First-principles data

Task: estimate the PBEsol result for Ir3Fe3Ni (#63) (remark: not the ground state).
Answer: ρ 15.53 g/cm^3, average nearest-neighbour interatomic distance 2.513 Å, cell length a 3.755 Å, b-axis lattice constant 24.37 Å, unit-cell parameter c 3.754 Å and average distance from Ni to its 12 nearest neighbors 2.566 Å

Task: estimate the LDA result for the (010) surface of Li2TlCl3 (#71) (12.8 Å film) (remark: doubtful: it includes the strain energy of another functional's geometry).
Answer: γ_surf 0.23 J/m2